Simulation summary

r2SCAN-D4/SMD//B3LYP-D4 run on aqueous cleavage of the Si-O bond of Si(OH)3-OSi(OH)3 (a cluster model of SiO2) by water (helped by NH4⁺), 3 added explicit waters, c(etchant) = 1 mol/L, associative path instead of the lowest path located (remark: this method missed its lab check) finished: ΔG‡(25 °C, largest rise from reactants or any earlier minimum) = 77.0 kJ mol⁻¹
ωB97M-V/SMD//B3LYP-D4 run on aqueous Si(CH3)(NH2)2-NHSiH3 + OH⁻ reaction (Si–N cleavage, SiCN cluster model), 3 added explicit waters, c(etchant) = 1 mol/L, associative path instead of the lowest path located (remark: this method missed its lab check; ωB97M-V's Si-N barriers are far below those from measured etch rates) finished: ΔG‡(25 °C, largest rise from reactants or any earlier minimum) = 81.7 kJ mol⁻¹
ωB97M-V/SMD//B3LYP-D4 run on HF-aided reaction of SiF3-N(SiH3)2 (SiN cluster model) with liquid water to break the Si-N bond, 1 M etchant, 3 more waters treated explicitly, associative channel (remark: this method missed its lab check; a structure keeps a stray imaginary mode; ωB97M-V's Si-N barriers are far below those from measured etch rates) finished: ΔG‡(25 °C, largest rise from reactants or any earlier minimum) = 71.0 kJ mol⁻¹, log10 of the pseudo-first-order Eyring rate constant per bond in s⁻¹ at 25 °C and 1 mol/L etchant = 0.4, decimal logarithm of the second-order Eyring rate coefficient per bond in dm³ mol⁻¹ s⁻¹ at 25 °C and infinite dilution = 6.0
LC-ωPBE-D3(BJ)/SMD//B3LYP-D4 run on aqueous cleavage of the Si-Si bond of SiH3-SiH3 (a cluster model of silicon) by HF with acetic acid, direct reaction with 1 M pre-associated etchant without forming an adduct, 3 extra explicit solvent waters (remark: this method missed its lab check) finished: ΔG‡(25 °C, largest rise from reactants or any earlier minimum) = 118.7 kJ mol⁻¹, log10 of the per-bond transition state theory rate in s⁻¹ at 25 °C with 1 M preformed etchant complex = -8.0
ωB97M-V/C-PCM//B3LYP-D4 run on Si-N hydrolysis in Si(OSiH3)2(NH2)-NHSiH3 (SiON cluster model, aqueous, H3PO4-assisted), 1 M etchant, 3 more waters treated explicitly, associative channel (remark: this method missed its lab check; probably overstates the barrier, as another protonated group would leave first; ωB97M-V's Si-N barriers are far below those from measured etch rates) finished: ΔG‡(25 °C, largest rise from reactants or any earlier minimum) = 52.7 kJ mol⁻¹, log10 of the pseudo-first-order Eyring rate constant per bond in s⁻¹ at 25 °C and 1 mol/L etchant = 3.6
LC-ωPBE-D3(BJ)/SMD//B3LYP-D4 run on NH2O⁻-induced rupture of the Si–C bond of Si(OH)3-CH2SiH3 (a molecular model of SiC or SiCO) in aqueous media, 1 M etchant, 3 more waters treated explicitly, associative channel (remark: this method missed its lab check; B3LYP-D4 and ωB97M-V disagree, so the saddle may be misplaced) finished: ΔG‡(25 °C, largest rise from reactants or any earlier minimum) = 140.9 kJ mol⁻¹, log10 of the pseudo-first-order Eyring rate constant per bond in s⁻¹ at 25 °C and 1 mol/L etchant = -11.9
PBE0-D3(BJ)/SMD//B3LYP-D4 run on reaction of the silicon oxynitride model cluster Si(OSiH3)2(NH2)-NHSiH3 with HF and H3O⁺ in water to break the Si–N bond, microsolvated by 3 additional H2O, c(preassociated etchant) = 1 mol/L, associative path (remark: this method missed its lab check; probably overstates the barrier, as another protonated group would leave first; another path, with a much lower barrier, may be taken instead; ωB97M-V's Si-N barriers are far below those from measured etch rates) finished: ΔG‡(25 °C, largest rise from reactants or any earlier minimum) = 31.6 kJ mol⁻¹, log10 of the per-bond transition state theory rate in s⁻¹ at 25 °C with 1 M preformed etchant complex = 7.3
r2SCAN-D4/SMD//B3LYP-D4 run on In(OH)2(H2O)–SbH2 + H3O⁺(aq) (In–Sb acid hydrolysis, InSb cluster model), 3 extra explicit H2O, [etchant] = 1 M, hydrolysis pathway (remark: this method missed its lab check; the metal has fewer neighbors than in many solids, so may react far more easily than its film; the metal may hold too few waters; ωB97M-V's barriers on metals are below measured ones) finished: ΔG‡(25 °C, largest rise from reactants or any earlier minimum) = 115.8 kJ mol⁻¹, log10 of the pseudo-first-order Eyring rate constant per bond in s⁻¹ at 25 °C and 1 mol/L etchant = -7.5